With DFT (r2SCAN), we obtain for Mg2ZnO3 (I4/mmm) an energy of formation of -2.50 eV/atom.

Calculations on InPt₂Y₂Lu₃ (Cmcm) with DFT (r2SCAN) yield an energy of formation of -0.85 eV/atom.

With DFT (r2SCAN), we obtain for Co₄La₃Ge₂Si₂ (I4/mmm) an energy of formation of -0.59 eV/atom.

With DFT-PBE, we obtain for Rh₅CeCsAs₂ (P4/mmm) an energy of formation of -0.58 eV/atom.